Computed values

Crystal, Space group, System, Theory, Remark, Result
Ir8Co, I4/mmm, "neutral Ir vacancy (next to 2 Co and 10 Ir), 27-atom cell", DFT-r2SCAN, -, D(E) averaged from about 0.4 eV below to about 0.4 eV above E_F 1.020 states/eV per atom; spin polarization near the Fermi level 1.55 %; total magnetization of the cell 4.93 μB; largest local magnetic moment (spin contribution) 1.926 μB
MgZr₂N, R3m, "(11-20) slab, 9.8 Å thick", PET-MAD-S 1.6 (machine-learned potential), -, surface energy σ 1.7 J/m²
IrNiCu₂Al₄, Cmm2, -, DFT-r2SCAN, -, D(E) averaged from about 0.4 eV below to about 0.4 eV above E_F 0.272 states/eV per atom
CaLa2Zn, Immm, "neutral Ca-on-La antisite, 36-atom cell", DFT-PBEsol, -, D(E) averaged from about 0.4 eV below to about 0.4 eV above E_F 1.069 states/eV per atom
CaAlF₆, Fm-3m, -, r2SCAN+D4, -, calculated E_gap 0.0 eV
CdZn₃S₃Te, Cm, -, DFT-PBEsol, -, calculated largest spacing between adjacent energy levels near the Fermi level 0.229 eV; calculated HOMO-LUMO energy gap ΔE_HL 0.229 eV
CaLaGaSi, Amm2, -, r2SCAN+D3(BJ)-ATM, -, D(E) averaged from about 0.4 eV below to about 0.4 eV above E_F 0.453 states/eV per atom
TaMn2S6, -, "Se substituting for S (next to 2 Mn and 1 Ta) in a sheet, 1 in 18", DFT-PBEsol, doubtful: the result may have an error that comes from the set-up or the analysis, workfunction 5.5 eV
Pd₂Ag₇, P-31m, "(10-10) slab, 4.3 Å thick", DFT-PBEsol, doubtful, workfunction 4.5 eV
MgZn₂O₃, Cc, "(010) slab, 4.8 Å thick", DFT-r2SCAN, -, E_vac − E_VBM 5.5 eV
Y2Pt2In3, C2/m, -, PET-MAD-S 1.6 (machine-learned potential), -, atomic volume 22 Å3/atom
PdGaF₆, P-1, -, DFT-r2SCAN, -, length of lattice vector a 4.925 Å; b-axis lattice constant 4.936 Å; c-axis lattice parameter 5.307 Å